Computed values

Sr2CrOsO6 in P4/mcc was studied in r2SCAN+U, where its calculated band gap equals 0.78 eV.